First-principles data

formula	symmetry	method	first-neighbor distance r(Ni–Ga) [angstrom]	first-neighbor distance r(Ni–Zn) [angstrom]
GaZnNi4	C2/m, No. 12	r2SCAN	2.47	2.49